With ωB97M-V//ωB97X-D3(BJ), we obtain for the gas-phase dissociation c-C4HF7⁻ (much stretched) → c-C4F7 + H⁻ (parent molecule: heptafluorocyclobutane) (remark: not checked against measurements) a dissociation energy at 0 K of 3.78 eV.
Calculations on the SeI2 + I⁺ dissociation channel of isolated SeI3⁺ with ωB97M-V//ωB97X-D3(BJ) (remark: not checked against measurements) yield a dissociation energy at 0 K of 2.96 eV.